- trigonal AlSiSe3 (P-31m): r2SCAN+rVV10 vibrational free energy (50 K) 40 meV/atom, vibrational free energy (100 K) 36 meV/atom, vibrational free energy (200 K) 20 meV/atom, vibrational free energy (298 K) -6 meV/atom, vibrational free energy (600 K) -128 meV/atom, vibrational free energy (1000 K) -348 meV/atom
- monoclinic CuP2 (P21/c): DFT-r2SCAN vibrational free energy (50 K) 48 meV/atom, vibrational free energy (100 K) 46 meV/atom, vibrational free energy (200 K) 33 meV/atom, vibrational free energy (298 K) 11 meV/atom, vibrational free energy (600 K) -96 meV/atom, vibrational free energy (1000 K) -295 meV/atom
- rhombohedral Ba2TeSe (R-3m): r2SCAN+rVV10 vibrational free energy (50 K) 15 meV/atom, vibrational free energy (100 K) 7 meV/atom, vibrational free energy (200 K) -25 meV/atom, vibrational free energy (298 K) -68 meV/atom, vibrational free energy (600 K) -247 meV/atom, vibrational free energy (1000 K) -544 meV/atom
- monoclinic KGaCr2O8 (C2/m): DFT-r2SCAN vibrational free energy (50 K) 75 meV/atom, vibrational free energy (100 K) 72 meV/atom, vibrational free energy (200 K) 61 meV/atom, vibrational free energy (298 K) 43 meV/atom, vibrational free energy (600 K) -48 meV/atom, vibrational free energy (1000 K) -222 meV/atom
- monoclinic LiSrC3O3N3 (C2/c): DFT-r2SCAN vibrational free energy (50 K) 121 meV/atom, vibrational free energy (100 K) 120 meV/atom, vibrational free energy (200 K) 113 meV/atom, vibrational free energy (298 K) 101 meV/atom, vibrational free energy (600 K) 38 meV/atom, vibrational free energy (1000 K) -93 meV/atom
- orthorhombic K2S3 (Cmc21): r2SCAN+rVV10 vibrational free energy (50 K) 31 meV/atom, vibrational free energy (100 K) 27 meV/atom, vibrational free energy (200 K) 6 meV/atom, vibrational free energy (298 K) -26 meV/atom, vibrational free energy (600 K) -165 meV/atom, vibrational free energy (1000 K) -409 meV/atom
- Ag2TeS (Cmc21): r2SCAN+rVV10 vibrational free energy (50 K) 20 meV/atom, vibrational free energy (100 K) 12 meV/atom, vibrational free energy (200 K) -18 meV/atom, vibrational free energy (298 K) -59 meV/atom, vibrational free energy (600 K) -230 meV/atom, vibrational free energy (1000 K) -516 meV/atom
- triclinic RbTiBr3 (P-1): r2SCAN+U+rVV10 vibrational free energy (50 K) 18 meV/atom, vibrational free energy (100 K) 10 meV/atom, vibrational free energy (200 K) -22 meV/atom, vibrational free energy (298 K) -64 meV/atom, vibrational free energy (600 K) -240 meV/atom, vibrational free energy (1000 K) -533 meV/atom
- rhombohedral GaCrV2O6 (R3): r2SCAN+U vibrational free energy (50 K) 72 meV/atom, vibrational free energy (100 K) 71 meV/atom, vibrational free energy (200 K) 65 meV/atom, vibrational free energy (298 K) 52 meV/atom, vibrational free energy (600 K) -22 meV/atom, vibrational free energy (1000 K) -175 meV/atom
- tetragonal Ba5Bi2O2 (P4/mmm): r2SCAN+rVV10 vibrational free energy (50 K) 19 meV/atom, vibrational free energy (100 K) 10 meV/atom, vibrational free energy (200 K) -21 meV/atom, vibrational free energy (298 K) -64 meV/atom, vibrational free energy (600 K) -240 meV/atom, vibrational free energy (1000 K) -532 meV/atom
- TbNi4Si (Cmmm): DFT-r2SCAN vibrational free energy (50 K) 37 meV/atom, vibrational free energy (100 K) 34 meV/atom, vibrational free energy (200 K) 18 meV/atom, vibrational free energy (298 K) -8 meV/atom, vibrational free energy (600 K) -130 meV/atom, vibrational free energy (1000 K) -350 meV/atom
- cubic K2MnF6: r2SCAN+U vibrational free energy (50 K) 50 meV/atom, vibrational free energy (100 K) 46 meV/atom, vibrational free energy (200 K) 30 meV/atom, vibrational free energy (298 K) 5 meV/atom, vibrational free energy (600 K) -110 meV/atom, vibrational free energy (1000 K) -320 meV/atom